Simulation summary

SiCl4/(CH3)3CN-covered tetragonal MoSi2(112) (Si-terminated, 2.4 (CH3)3CN/nm²), in-plane cell area 1.65 nm²; r2SCAN+rVV10//rev-vdW-DF2 (remark: the same calculation in rev-vdW-DF2 missed its lab check on clean surfaces; the clean surface's cell may differ in width); change in adsorption energy from the clean surface (positive if weaker) 0.01 eV
interstitial O in amorphous In-Ga-Zn oxide (In:Ga:Zn = 2:1:3), at a site where it rests at charge 0 as a peroxide ion, with O bonded to Zn at 2.01 Å, Ga at 2.13 Å, Zn at 2.39 Å, and O bonded to Zn at 1.98 Å, Zn at 2.09 Å, In at 2.50 Å; r2SCAN meta-GGA (remark: a learned potential made the glass; not checked against measurements, and a related check on crystals missed; a single hole may be bound too weakly; one site in one model); transition level below conduction band (0/-1) 0.10 eV; transition level above valence band (0/-1) 0.91 eV
tetragonal PbZr0.5Ti0.5O3(001) thin film (space group P4mm) with chromium (001) top and bottom electrodes shorted together, 16 cation planes thick, ending in (Zr,Ti)O2 below and PbO above, ordered alloy, bcc Cr strained to fit the film, abrupt single-domain model, polarized away from the top interface; r2SCAN+rVV10 (remark: not checked against measurements; carriers spilled into the film in r2SCAN+rVV10, so barriers and fields reflect a pinned band edge, not the interface); out-of-plane polarization in the film's middle as a share of the bulk's 99 %
CH2CH2I on Ir(111) at an initial Cp coverage of 1.9 nm⁻², in-plane cell area 1.61 nm²; rev-vdW-DF2 (remark: the layer has a lower arrangement that the search missed); net Bader charge on the adsorbate 0.00 e; work function change on adsorption -0.21 eV; highest harmonic wavenumber of the adsorbate 3005 cm-1